{"formula": "BaNd2CoO5", "sg": "Immm", "case": "(100) surface, 3.7 Å film", "xc": "DFT (PBEsol)", "density of states within about 0.2 eV of the Fermi energy [states/eV per atom]": 1.204, "spin polarization near the Fermi level [%]": 44.95, "highest spin moment of any atom [μ_B]": 2.771}
{"formula": "W3B2", "sg": "P4/mbm", "case": "(101) surface, 7.0 Å film", "xc": "DFT (PBEsol)", "density of states within about 0.2 eV of the Fermi energy [states/eV per atom]": 0.601}